process e⁻ + HfF4(AsH3) → HfF4⁻ + AsH3 (DEA, gas phase) | CCSD(T)//ωB97X-D3(BJ) (remark: not checked against measurements) | thermodynamic energy threshold E_thr at 0 K: -0.11 eV
interstitial O near the interface of amorphous Al2O3 on amorphous InGa3Zn2O8, 3.6 Å into the amorphous Al2O3 from interface 1, bonded to 1 Al + 1 O at charge +1, bonded to 4 Al at charge -2 | HSE06 hybrid DFT (remark: one site in one model; a metastable level; this method missed its lab check; includes rebonding) | configuration coordinate displacement ΔQ for the -1/-2 transition: 10.7 amu^½ Å
lone Pb ad-atom on Os(0001) | r²SCAN+rVV10 (remark: this method missed its lab check on metal adatoms) | adatom adsorption energy E_ads (gas-phase atom as zero, negative if bound): -4.472 eV
amorphous indium gallium zinc oxide with an atomic ratio of In:Ga:Zn = 2:3:1, Ga atom (bonded to 4 O; 2.50 Å from the defect) at interstitial H (charge -1; as H on metal; nearest metals Ga at 1.6 Å, Ga at 2.3 Å, Ga at 2.5 Å, Ga at 2.7 Å and Ga at 3.0 Å) | r2SCAN meta-GGA (remark: not checked against measurements; a learned potential made the glass; usually not the lowest form at this charge; without the cell's charged background, about 0.2 eV higher per unit of positive charge; with the core hole its sign may differ) | Ga 1s BE shift (initial state only) vs. mean Ga BE of the defect-free film: 0.11 eV | Ga 1s binding energy shift in the initial-state approximation, relative to the same atom without the defect: 0.08 eV
O at the Σ9 (221)[1-10] symmetric tilt grain boundary in bcc W, one solute atom per 0.90 nm² | DFT (PBEsol) (remark: the same calculation in r2SCAN missed its lab check) | solute binding energy at the most stable site relative to an interstitial site in bulk W, negative if bound: -3.47 eV
Ga vacancy holding 3 added H near the Al2O3-on-GaN(0001) interface, 3.4 Å deep in GaN, interface 1, Ga-face (0001) GaN/Al2O3 | HSE06 hybrid DFT (remark: one site in one model; a metastable level; includes a wider rearrangement of the stack; this method missed its lab check) | thermodynamic charge-state transition energy (+1/0) from the valence band top of GaN: 0.32 eV
gaseous Cr(C6H6), name: (benzene)chromium | ωB97M-V//ωB97X-D3(BJ) | proportion of Cr 4s character in the extra electron's orbital at the fragmented anion geometry: 95 % | contribution from outside the free atoms' occupied shells to the added electron's orbital in the fragmented anion: 5 % | RMS orbital radius r_rms of the additional electron in the fragmented negative ion: 2.8 Å
surface reaction CH2OH* → CHOH* + H* over θ-CuAl2(101) (Al/Cu termination) | optB88-vdW//rev-vdW-DF2 (remark: not checked against measurements) | ΔEr (each adsorbed species calculated separately): 0.58 eV
breaking of the Hf-O bond of HfF3-OSi(OH)3 by water in aqueous solution (a model cluster for hafnium silicate), hydrolysis pathway, in pure water, 3 extra water molecules treated explicitly | ωB97M-V/SMD//B3LYP-D4 (remark: this method missed its lab check; includes the metal's uptake of water; the metal may hold too few waters; forms with a further bridge, which can be much lower, were left out) | Gibbs free energy of activation for Hf–O bond cleavage at 25 °C relative to the separated reactants: -33.1 kJ/mol
amorphous GaZnO_x (Ga/Zn = 2/1), O atom (bonded to 2 Ga and 2 Zn; 2.91 Å from the defect) (the lower in shift of 2 such) at an O vacancy holding one H (charge +1; as H on metal; the missing O was bonded to 3 Ga; nearest metals Ga at 1.6 Å, Ga at 2.7 Å, Ga at 3.2 Å, Ga at 3.4 Å and Zn at 3.4 Å) | r2SCAN meta-GGA (remark: not checked against measurements; a learned potential made the glass; without the cell's charged background, about 0.2 eV higher per unit of positive charge; with the core hole its sign may differ) | O 1s BE shift (initial state only) vs. mean O BE of the defect-free film: -0.06 eV | O 1s binding energy shift in the initial-state approximation, relative to the same atom without the defect: 0.09 eV
amorphous Al2SiO5, reaction Si-O + H2 → Si-H + H-O of one molecule with one Si-O bond, at one 1.57 Å bond picked for a low transition state, with the attacked Si bonded to 4 O, and the leaving O to 1 Si and 1 Al at an angle of 147° to the bond | transition-state theory on r²SCAN+rVV10 (remark: not checked against measurements; a learned potential made the glass; other bonds change too; may be several orders of magnitude too high; the search is unsure in glasses with a metal; the highest of 2 saddles; rough, as the saddle's unstable mode wasn't resolved; the attacked bond doesn't fully break; no tunnelling or back reaction) | intrinsic rate constant at 25 °C with the molecule in place at the bond (log10 of the value in s⁻¹): -10.6 | lg r at 25 °C (reaction frequency r per bond in s⁻¹, gas uptake equilibrated at 1 bar): -19.1
loss of one H atom from adsorbed HCHO to the Mo(110) surface, leaving HCO* and H*, at an iodine precoverage of 6.2 atoms per nm², cell cross-section 1.12 nm^2 | rev-vdW-DF2 | C-H bond length in the transition state (breaking bond): 1.53 Å | rigid-slab imaginary frequency at the first-order saddle point, given as a positive number: 905 cm-1 | Bader charge on the adsorbate in the transition state (net): -1.04 e | ZPE(TS) − ZPE(reactant state): -0.15 eV
vacuum-separated Hf0.5Zr0.5O2 (112) slab containing 8 cation planes and constructed from the tetragonal structure (space group P42/nmc), indexed with a = 3.6 Å, b = 3.6 Å, c = 5.2 Å, alternating Hf/Zr layers, coverage of 2 H2O per 37 Å² surface cell on each side | r²SCAN+rVV10 (remark: not checked against measurements; it may have no barrier to the lower form; sensitive to the arrangement of H; only metastable) | mean bond distance of H2O attached to 1 cation on the side with the lower vacuum level: 2.24 Å | mean Bader charge on H2O coordinated to 1 cation on the lower-vacuum-level side: 0.03 e
(101)-oriented alpha-cristobalite SiO2 with a silanol number of 4.9 OH/nm2 (all single silanols), reaction O-GaEt2* + H2 → O-GaHEt* + C2H6 (co-reactant's ligand exchange; following O-H* + GaEt3 → O-GaEt2* + C2H6; the grafted Ga is bonded to one O and one OH of the surface), slab area 1.63 nm² per cell | HSE06-D3(BJ)//r²SCAN+rVV10 | energy of the slab's lowest unoccupied state relative to the vacuum level after reaction and removal of any gas-phase product: -1.24 eV
gas-phase proton-transfer reaction In(CH3)(NH2)2 + NH3 → In(NH2)3 + CH4 | transition-state theory with Eckart tunneling on PW6B95-D3(BJ)//ωB97X-D3(BJ) (remark: the same calculation in ωB97M-V missed its lab check on rates) | log10 rate constant (cm3 molecule-1 s-1, 100 °C, high-P limit): -27.8 | log10 rate constant (cm3 molecule-1 s-1, 200 °C, high-P limit): -25.0 | log10 rate constant (cm3 molecule-1 s-1, 300 °C, high-P limit): -23.0 | log10 rate constant (cm3 molecule-1 s-1, 400 °C, high-P limit): -21.6
O interstitial near the amorphous HfO2/amorphous In2O3 interface, charge-dependent bonding (+2: 1 In + 1 O, -2: 3 In), 2.3 Å within a-In2O3 from interface 2 | TASK (remark: one site in one model; a metastable level in HSE06; the glass itself may hold the carrier; the defect moves or rebonds away from this site; not converged with the cell's size; its depth differs with its charge; the same calculation in HSE06 missed its lab check) | E(0/-1) − EV, with EV of amorphous In2O3: 1.29 eV | E(-1/-2) − EV, with EV of amorphous In2O3: 1.21 eV